Computed values

wurtzite AlN (P63mc), Ge on Al's site next to a vacancy of Al, charge -1, spin 1/2, about Cs symmetry, nucleus: Al with 4 N at 1.87 to 1.93 Å, 1.87 Å from the atom with the most spin, mean of 2 alike by HSE06 -> ²⁷Al quadrupolar coupling constant 6.70 MHz, EFG asymmetry (V_xx − V_yy)/V_zz 0.10, site spin magnetisation (Voronoi-cell integration) -0.002 electrons, l = 0 projected spin population in the atom's PAW sphere -0.003 electrons, p-projected spin magnetization within the atom's PAW sphere -0.006 electrons, N_d↑ − N_d↓ in the atom's PAW sphere 0.003 electrons
monoclinic HfO2 (P21/c), Sc on Hf's site next to a vacancy of O, on the O site with 4 Hf neighbours at a mean 2.20 Å, net spin 1 μB at charge 0 and 0 μB at charge -1, in a metastable form at charge 0 by HSE06 (remark: the host also self-traps holes; such values missed their lab check) -> full width at half maximum of the emission band at 0 K for hole capture at charge -1 0.49 eV
amorphous Ta2O5 with 4.7 OH/nm², reaction O-Zr(NMe2)3* + H2O → O-Zr(NMe2)2(OH)* + HNMe2 (co-reactant's ligand exchange; following O-H* + Zr(NMe2)4 → O-Zr(NMe2)3* + HNMe2; the grafted Zr is bonded to two O and one OH of the surface), 1.27 nm² cell by r2SCAN+rVV10 (remark: this method missed its lab check on barriers; a higher saddle may lie on the way; one patch of a glass that a learned potential made; other bonds change too; the reference surface relaxed to a lower form; the starting fragment isn't quite the equation's) -> backward barrier from the adsorbed products 1.82 eV, overall energy barrier including desorption (largest rise from any state to a later one) 0.88 eV
Σ = 5 (210) symmetric tilt boundary about [001] in fcc copper decorated with substitutional sulfur, one S atom per 0.14 nm² of boundary, pulled along its normal at 0 K with the lateral lattice held, 30-site bicrystal 3.6 Å across at its narrowest with boundaries 12 Å apart, strain counted from the clean bicrystal's length, tension positive by r2SCAN -> tensile stress at 0% strain -3.8 GPa, tensile stress at 3% strain -3.9 GPa, tensile stress at 6% strain 1.8 GPa, tensile stress at 9% strain 6.5 GPa, tensile stress at 12% strain 10.0 GPa, tensile stress at 13.5% strain 11.3 GPa
a-In–Ga–Zn–O with cation ratio In:Ga:Zn = 1:2:1, Ga atom (bonded to 4 O; 3.43 Å from the defect) at an O vacancy with one H 3.3 Å away (charge -1; as H on metal; the missing O was bonded to 2 Ga and 1 Zn; the metals nearest to the vacant site are In at 1.5 Å, Ga at 1.8 Å, Zn at 2.1 Å, In at 3.2 Å and Ga at 3.3 Å) by r2SCAN (remark: such values missed their lab check; a learned potential made the glass; metals trap two of the electrons, and in HSE06 such forms are almost never as stable as charge +1) -> C_Q(⁷¹Ga) -19.6 MHz, electric-field-gradient (EFG) asymmetry η 0.86
monoclinic ZrO2, (N_{O} + C_{O}) complex, charge +2, spin 1/2, on the O site with 3 Zr at a mean 2.09 Å and the O site with 3 Zr at a mean 2.09 Å, about C1 symmetry, nucleus: N with 1 C at 1.23 Å and 3 Zr at 2.28 to 2.66 Å, part of the defect, 1.23 Å from the atom with the most spin by PBEsol on HSE06 geometries -> ¹⁴N isotropic hyperfine coupling constant -1.31 MHz, nitrogen-14 anisotropic hyperfine parameter (A∥ − a)/2 8.61 MHz, ¹⁴N NQCC 2.06 MHz, site spin magnetisation (Voronoi-cell integration) 0.186 electrons
the gas-phase protolysis NbCl4F + HF → NbCl3F2 + HCl by ωB97X-D3(BJ) -> activation entropy at 298 K and 1 bar relative to the separated reactants on the singlet surface -138.5 J/(mol K), zero-point energy of the singlet transition state relative to the separated reactants -3.2 kJ/mol
amorphous gallium zinc oxide with an atomic Ga:Zn ratio of 1:1, O atom (neighbours Ga at 1.88 Å (which has 5 O), Ga at 1.89 Å (4 O), Zn at 1.95 Å (5 O), Zn at 2.47 Å (5 O)), defect-free, quenched sample 7 by r2SCAN ΔSCF (remark: not checked against measurements; a learned potential made the glass) -> O 1s XPS binding energy shift vs. the mean over O atoms in the defect-free film -0.40 eV